Zn₂Mg₂SeTe₃ (R3m) was studied in hybrid DFT (HSE06), where its calculated band-gap energy equals 2.41 eV.
Sr₂YAgS₄ (P2/m) was studied in r2SCAN+SOC, where its me* equals 0.50 m_0.
Y₂Ag₃ (I4/mmm) was studied in DFT (PBEsol), where its DOS within ~0.2 eV of EF equals 0.654 states/eV per atom, its Voigt–Reuss–Hill shear modulus equals 28.00 GPa, its VRH Young's modulus equals 75.39 GPa, its C11 equals 99.06 GPa, its C12 equals 75.53 GPa and its C13 equals 68.87 GPa.
Co2HfGa (P4/mmm) was studied in MACE-MPA-0 (machine-learned potential), where its frequency of the lowest Γ-point optical mode (negative values denote imaginary frequencies) equals 104.1 cm⁻¹.
Within r2SCAN+D3(BJ), Pt₂AgCu₃ (P4/mmm) is found to have a formation enthalpy of -0.09 eV atom⁻¹.
Within r2SCAN+D3(BJ), Ba₂Ga₂TaNbO₁₀ (P-1) is found to have a directionally averaged hole effective mass (harmonic mean) of 2.470 m_0.
Within hybrid DFT (HSE06), CdZnS₂ (P-4m2) (under uniaxial strain of -0.8% in the [001] direction) is found to have a calculated band-gap energy of 2.39 eV.
Within mBEEF, InGa2B2P5 (R3m) (at 1.5 GPa) is found to have a calculated Eg (direct) of 0.717 eV.
Within vdW-DF-C09, Sr₂LaRu₃O₉ (P-3m1) is found to have a magnetic moment per atom of 0.27 μ_B/atom.
Within mTASK, hexagonal MoP (+3% (11-20) biaxial strain, out-of-plane dimension fixed) is found to have a DOS within ~0.2 eV of EF of 0.368 states/eV per atom and a ⟨vF⟩ of 6.520 10⁵ m/s.
NbGaF₆ (P312) was studied in DFT (r2SCAN) (remark: doubtful: it relaxed to a cell whose proportions differ from the given one's by over 8%), where its calculated Eg (direct) equals 3.630 eV.
RbC₂O₂ (C2/m) (constrained to the CsC₂O₂ lattice) was studied in HSE06+BSE, where its lowest direct exciton binding energy equals 3.416 eV and its lowest optically allowed excitonic transition energy equals 3.219 eV.
Within SCAN, GaAl₅PAs₅ (P3m1) (+1.2% (0001) biaxial strain) is found to have a calculated band-gap energy of 1.49 eV.
GeHf₂C₃ (P3m1) was studied in MACE-MPA-0 (machine-learned potential), where its Voigt–Reuss–Hill shear modulus equals 38.78 GPa, its VRH Young's modulus equals 106.5 GPa, its C11 equals 193.2 GPa, its C12 equals 97.82 GPa, its C13 equals 103.5 GPa and its C33 equals 296.9 GPa.
TaNbCN (P-3m1) (on the lattice of TaMoCN) was studied in hybrid DFT (HSE06), where its calculated band-gap energy equals 0.00 eV.
Within hybrid DFT (HSE06), Ta₂TiVN₄ (P4mm) is found to have a calculated band-gap energy of 0.00 eV.